formula	symmetry	case	measured	theory	remark	surface energy [J/m2]
KF	Fm-3m	(001) surface, 10.8 Å film	-	PBE+D3(BJ)	doubtful: it includes the strain energy of another functional's geometry	0.32
NiFeB2	No. 31	(100) face, 9.2 Å slab	-	RPBE	doubtful: it includes the strain energy of another functional's geometry	2.72
theta-tantalum mononitride	-	(11-20) face, 8.9 Å slab	-	rev-vdW-DF2	doubtful: it includes the strain energy of another functional's geometry	3.50
Ca2P	R-3m	(11-20) surface, 10.4 Å film	-	PBEsol	doubtful: it includes the strain energy of another functional's geometry	0.69
hexagonal close-packed strontium	-	(10-10) face, 10.8 Å slab	-	optB86b-vdW	doubtful: it includes the strain energy of another functional's geometry	0.42
wurtzite cadmium sulphide	-	(11-20) face, 12.6 Å slab	-	Stillinger-Weber (force field)	-	0.92
MgO	Fm-3m	(110) surface, 14.9 Å film	MgO (Fm-3m): mean surface energy = 1.2 J/m² (298 K)	r²SCAN+D4	doubtful: it includes the strain energy of another functional's geometry	2.64
Ga3InC3	No. 187	(11-20) face, 6.9 Å slab	-	PBEsol	-	1.49
NbTiO4	No. 65	(100) face, 6.6 Å slab	-	vdW-DF	doubtful: it includes the strain energy of another functional's geometry	0.53
Al2InBP4	No. 156	(11-20) face, 9.4 Å slab	-	LDA	doubtful: it includes the strain energy of another functional's geometry	0.51
TaNbTe8	P422	(100) surface, 13.0 Å film	-	LDA	doubtful: it includes the strain energy of another functional's geometry	0.24
Ga2O3	R-3	(11-20) surface, 10.2 Å film	-	PBE	-	0.86
Nb2AsP	No. 44	(010) face, 6.9 Å slab	-	PBE	-	2.36
magnesium metal (Mg)	No. 225	(311) face, 5.4 Å slab	Mg (P63/mmc): mean surface energy = 0.79 J/m²	PBEsol	-	0.80
chalcopyrite CuAlSe2	I-42d	(110) surface, 10.0 Å film	-	LDA	doubtful: it includes the strain energy of another functional's geometry	0.56
AlGaInN3	No. 4	(001) face, 14.6 Å slab	-	SCAN	doubtful: it includes the strain energy of another functional's geometry	2.19
Mg3SSeTe	No. 156	(11-20) face, 10.6 Å slab	-	PBEsol	-	0.40
MnP-type nickel monosilicide	-	(100) face, 10.2 Å slab	-	PBEsol	-	2.42
HfN	P63/mmc	(10-10) surface, 8.2 Å film	-	MS2	doubtful: it includes the strain energy of another functional's geometry	2.37
AlGa2In2As5	No. 160	(11-20) face, 6.2 Å slab	-	LDA	doubtful: it includes the strain energy of another functional's geometry	0.75
vacancy-ordered double perovskite cesium hexaiodostannate	-	(111) face, 20.0 Å slab	-	revPBE	doubtful: it includes the strain energy of another functional's geometry	0.00
FeMoCsP2	No. 119	(100) face, 5.9 Å slab	-	PBE	-	0.95
Ge2Sc2SeTe4	Cm	(010) surface, 5.8 Å film	-	r2SCAN	-	0.16
ilmenite-type ZnGeO3	R-3	(11-20) surface, 7.5 Å film	-	r2SCAN	-	1.31
silver(I) carbonate (Ag2CO3)	No. 11	(001) face, 5.0 Å slab	-	SevenNet-l3i5+D3(BJ) (machine-learned potential)	-	0.54
Ga5NP3As	No. 44	(100) face, 3.8 Å slab	-	r2SCAN	-	0.63
stishovite (SiO2)	P42/mnm	(100) surface, 12.7 Å film	SiO2 (phase not stated): mean surface energy = 0.287 J/m²	PBE+D3	doubtful: it includes the strain energy of another functional's geometry	1.33
Cs2S3	Cmc21	(100) surface, 7.8 Å film	-	PET-MAD-S 1.6 (machine-learned potential)	-	0.20
marcasite-type nickel diantimonide	-	(010) face, 15.9 Å slab	-	PBE	-	0.76
L12 NiFe3	-	(111) face, 4.1 Å slab	-	PBE	-	2.09
KYS2	R-3m	(11-20) surface, 4.1 Å film	-	PBEsol	doubtful: it includes the strain energy of another functional's geometry	0.56
Bi3Al2Ga	No. 44	(010) face, 20.2 Å slab	-	r²SCAN+D4	doubtful: it includes the strain energy of another functional's geometry	0.58